Computed values

K2PtH4 (I4/mmm), no spin | r²SCAN+rVV10 | density: 3.73 g/cm³ | cohesive energy: 2.94 eV/atom
orthorhombic As4Ge4Ir6S9 (Cmc21, No. 36) | r2SCAN meta-GGA | formation energy: -0.59 eV per atom